We ran r2SCAN molecular dynamics on the recoil ejection of H from the surface of bare p(2×2) buckled-dimer (100) surface of silicon modified by adding 3.4 HF per square nanometer (H bonded to 1 surface Si atom and 0.08 Å lower than the highest atom, initial velocity along the outward normal, 1.18 nm² supercell, T = 0 K) (remark: not checked against measurements) and found that its estimated outward translational energy of the desorbed H atom after a recoil of 3.698 eV is 0.09 eV and its estimated outward translational energy of the desorbed H atom after a recoil of 5.192 eV is 1.64 eV.
We ran r2SCAN molecular dynamics on the recoil ejection of H from the surface of H/Mo(110) at a coverage of 21.5 atoms/nm² (0.84 nm² slab at 0 K, outermost H launched along the outward normal, 2 bonds to substrate Mo) (remark: not checked against measurements) and found that its estimated outward translational energy of the desorbed H atom after a recoil of 2.728 eV is 0.09 eV and its estimated outward translational energy of the desorbed H atom after a recoil of 3.986 eV is 1.34 eV.
When the recoil ejection of H from the surface of aminated m-HfO<sub>2</sub>(001) surface, with 3.8 nm⁻² bridging NH<sub>2</sub> and 3.8 nm⁻² bridging OH (H bonded to 1 surface O atom and 1.39 Å lower than the highest atom, initial velocity along the outward normal, 1.06 nm² supercell, T = 0 K) is calculated with r2SCAN molecular dynamics (remark: not checked against measurements), the estimated outward translational energy of the desorbed H atom after a recoil of 6.002 eV is 0.14 eV and the estimated outward translational energy of the desorbed H atom after a recoil of 7.621 eV is 2.00 eV.